Computed values

At the r2SCAN level, Sc₄CuGa₃ (space group #166) shows a bulk resistivity times mean free path along the axis where the product is largest of 18.7 ×10⁻¹⁶ Ω m². According to r2SCAN, G-phase Hf₆Co₇Al₁₆ has a modulus of rigidity of 98.8 GPa, an E of 241 GPa, a Poisson's ratio (μ) of 0.22, a volumetric mass density of 7.50 g/cc, a bulk modulus under hydrostatic loading of 144 GPa and a universal anisotropy of 0.21. At the r2SCAN + SOC level, ScZrMnSi2 (space group C2/m) shows a MAE density of 0.071 MJ/m³ and a magnetocrystalline anisotropy energy of 0.037 meV per magnetic atom. At the r2SCAN+rVV10 shifted to the HSE06 gap level, Ag2Pb2US6 (space group C2/m) shows a calculated absorption edge offset above Eg of 0.20 eV, a lowest photon energy with direct absorption coefficient α_dir ≥ 10 μm⁻¹ of 2.31 eV, a direct-transition absorption coefficient α(589 nm) of 4.5 per μm and an ideal solar cell efficiency for a 0.5 μm thick absorber with direct absorption only of 22.9 %. At the r2SCAN level, Ni4Cu9Al11 (space group Cmmm) shows an electronic DOS at the Fermi energy of 0.22 per eV per atom. At the r2SCAN level, VCr₄Al (space group #123) shows a m(V) of 1.53 μB and a m(Al) of -0.07 μB. According to r2SCAN + SOC, CaGeSe₂ (space group #6) has a r²SCAN energy gap with spin-orbit interaction of 0.87 eV. At the r2SCAN level, Hf₂NiPt₅ (space group #55) shows an interband contribution to ε2 at 3 eV of 30 and an interband contribution to ε2 at 5 eV of 11.